Computed values

r²SCAN+rVV10 with HSE06 band edges gives Te vacancy in stannite Cu2CdSiTe4 (space group I-42m) (remark: further charges may be stable) a number of unpaired spins in charge state 0 of 0.00, a number of unpaired spins in charge state -1 of 1 and a number of unpaired spins in charge state -2 of 0.00.

r²SCAN with HSE06 band edges gives a missing Ge atom in Al$_{2}$GeSe (space group I-42d, no. 122) (growth conditions giving the lowest defect formation energy) (remark: further charges may be stable) a formation energy ΔE$_{f}$ with the Fermi level at the center of the bandgap of 2.66 eV.

DFT-HSE06 predicts that antisite N on the O sublattice in sinoite (Si$_{2}$N$_{2}$O) has a magnetic moment (q = +1) of 2 μB, a magnetic moment (q = 0) of 1 μB and a magnetic moment (q = -1) of 0 μB.

DFT-r2SCAN predicts that a neutral missing Ba atom in hexagonal BaAl$_{2}$O$_{4}$ (space group P6$_{3}$, no. 173) (6c site (0.01, 0.5, 0.01), under Ba-rich conditions) has an unrelaxed defect formation energy of 11.30 eV and a change in total magnetic moment of 2 μB.

r²SCAN+rVV10 gives a Sn$_{3}$IrS$_{8}$(10-17) slab (space group R-3m, no. 166) (outermost layer 2 S (out of 3 S), subsurface S (out of 3 S), S, SnIr, S, 2 S (out of 3 S) and 2 Sn) an electron work function of 6.58 eV.

DFT-r2SCAN predicts that Au hopping between interstitial positions in rock-salt MgO (1- charge state) (remark: this method missed its lab check) has a three-dimensional diffusion barrier of 0.95 eV.

DFT-r2SCAN gives a Nb$_{3}$Al$_{2}$N(111) slab (space group P4$_{1}$32, no. 213) (outermost layer Nb (out of Nb$_{3}$N), subsurface Al and, on the other side, outermost layer Nb$_{2}$N (out of Nb$_{3}$N), subsurface Al) an average surface energy of 2.31 J/m2 and a half the trace of the mean surface stress tensor (tensile positive) of 2.0 N/m.

r²SCAN+rVV10 gives Sr$_{2}$TeAt$_{2}$ (space group P-3m1, no. 164) a shortest Sr–Te bond length of 3.35 Å and a shortest Sr–At bond length of 3.36 Å.

DFT-r2SCAN predicts that a neutral O vacancy in monoclinic BaBiO3 (space group C2/m) (site 4i at 0.26 0 0.19, O-rich) has a defect formation energy of 1.76 eV.

DFT-r2SCAN gives Mg on Hf's site next to a vacancy of O in monoclinic HfO2 (space group P21/c) (remark: the host may rearrange around Mg_Hf–v_O(+2)) a (2+/0) charge transition level above the VBM of 0.13 eV.

r²SCAN with HSE06 band edges predicts that a substitutional S impurity at the O site in MgP$_{2}$O$_{6}$ (space group C2/c, no. 15) (8f position, fractional coordinates 0.08, 0.11, 0.15, synthesis conditions most favouring the defect) (remark: further charges may be stable) has an E$_{form}$ at the VBM (q = +1) of -0.18 eV and an E$_{form}$ at the VBM (q = 0) of 0.75 eV.

r²SCAN+rVV10 with HSE06 band edges predicts that Fe on Ta's site in Cu3TaTe4 (space group P-43m) has a number of unpaired spins in charge state +1 of 2, a number of unpaired spins in charge state 0 of 3, a number of unpaired spins in charge state -1 of 4 and a number of unpaired spins in charge state -2 of 5.

DFT-r2SCAN gives an YFeCo$_{3}$B(0001) slab (space group P6/mmm, no. 191) (outermost layer 3 Co, subsurface YB$_{2}$ and, on the other side, outermost layer YFe$_{2}$, subsurface 3 Co) an average surface energy of 2.34 J/m2 and a half the trace of the mean surface stress tensor (tensile positive) of 0.6 N/m.

DFT-r2SCAN predicts that a La$_{3}$Ni$_{4}$Al$_{2}$(010) slab (space group C2/m, no. 12) (outermost layer La$_{3}$Ni$_{4}$Al$_{2}$, subsurface La$_{3}$Ni$_{4}$Al$_{2}$) has an electron work function of 3.22 eV.

DFT-r2SCAN predicts that a ScGaO$_{3}$(001) slab (space group C2/c, no. 15) (outermost layer 3 O, subsurface Ga) has a computed surface bandgap E$_{g}$ of 3.70 eV.

DD-RSH-CAM gives a substitutional F impurity at the O site in VO(PO$_{4}$) (space group P4/n, no. 85) (Wyckoff site 8g, x = 0.05, y = 0.73, z = 0.78) (remark: further charges may be stable) a (1+/0) charge transition level above the VBM of 2.02 eV and a (1+/0) charge transition level below the CBM of 2.72 eV.

DFT-r2SCAN gives Cu5Sc5O13 (space group P1) a shortest Cu–O bond length of 1.82 Å and a shortest Sc–O bond length of 2.05 Å.

r²SCAN with HSE06 band edges predicts that a substitutional Al impurity at the Sn site in Ti$_{2}$SnO$_{6}$ (space group P-31m, no. 162) has a number of unpaired spins in charge state +2 of 1, a number of unpaired spins in charge state +1 of 0.00 and a number of unpaired spins in charge state -1 of 0.00.

DFT-r2SCAN gives the (11-1) surface of Zn3Mn3O8 (space group C2/m) (ending in Mn2O4 over Zn) an electron work function of 5.55 eV.

DFT-HSE06 predicts that a substitutional F impurity at the Te site in Cs$_{2}$Te$_{2}$ (space group Pbam, no. 55) has a (1+/0) charge transition level above the VBM of 0.50 eV, a (1+/0) charge transition level below the CBM of 1.33 eV, a (0/1−) charge transition level above the VBM of 0.55 eV and a (0/1−) charge transition level below the CBM of 1.28 eV.

DFT-r2SCAN gives a neutral missing vanadium atom in VCoSi (space group Pnma, no. 62) (V-rich) an unrelaxed defect formation energy of 3.45 eV and a change in total magnetic moment of 2.8 μB.

r²SCAN with HSE06 band edges gives a substitutional P impurity at the S site in KPt$_{2}$S$_{3}$ (space group R-3m, no. 166) a number of unpaired spins in charge state +1 of 0.00, a number of unpaired spins in charge state 0 of 1 and a number of unpaired spins in charge state -1 of 0.00.

DFT-r2SCAN predicts that a cubic Laves phase NdPt$_{2}$(331) slab (outermost layer Nd, subsurface 3 Pt) has an electron work function of 3.35 eV.

RPA+ on HSE06's orbitals gives a Schottky defect in CsCl-type CsBr (remark: not checked against measurements) a formation energy for well-separated, fully charged defects of 1.47 eV.